Simulation summary

compound & space group & system & functional & remark & result \\
\hline
HfZrO4 & Pc & (Al_Hf–Sc_Hf) defect complex, chemically ordered alloy & DFT-r2SCAN & - & metastable (-1/-2) defect level above the top of the valence band 0.65 eV \\
rutile GeO2 & P42/mnm & As on Ge's site next to interstitial H & DFT-r2SCAN & - & metastable (+2/+1) defect level above the top of the valence band 2.24 eV; metastable (+1/0) defect level above the top of the valence band 1.90 eV \\
4H-SiC & P6_3mc & (S_C–N_i) defect complex & DFT-r2SCAN & - & metastable (+1/0) defect level above the top of the valence band 2.43 eV; metastable (0/-1) defect level above the top of the valence band 2.34 eV \\
MgO & Fm-3m & (N_O–N_O) defect complex & DFT-r2SCAN & - & metastable (+2/+1) defect level above the top of the valence band 1.56 eV; metastable (+1/0) defect level above the top of the valence band 1.26 eV; metastable (0/-1) defect level above the top of the valence band 1.44 eV \\
beta-Si3N4 & P6_3/m & (v_Si–O_i) defect complex & DFT-HSE06 & v_Si–O_i(0) can rearrange into a lower defect; v_Si–O_i can rearrange into a lower defect & metastable (+1/0) defect level above the top of the valence band 0.23 eV; metastable (+1/0) defect level below the bottom of the conduction band 5.54 eV \\
monoclinic HfO2 & P2_1/c & (La_Hf–Si_Hf) defect complex & DFT-HSE06 & - & metastable (+1/0) defect level above the top of the valence band 0.33 eV; metastable (+1/0) defect level below the bottom of the conduction band 5.36 eV; metastable (-1/-2) defect level above the top of the valence band 5.33 eV; metastable (-1/-2) defect level below the bottom of the conduction band 0.36 eV \\
beta-Ga2O3 & - & (Be_Ga–C_O) defect complex & DFT-r2SCAN & Be_Ga–C_O(+5) has rearranged away from the named sites; Be_Ga–C_O(+5) may not be converged & metastable (+5/+4) defect level above the top of the valence band 1.98 eV \\
wurtzite GaN & - & (Ge_Ga–O_N) defect complex & DFT-r2SCAN & - & metastable (+2/+1) defect level above the top of the valence band 2.20 eV; metastable (+1/0) defect level above the top of the valence band 1.84 eV \\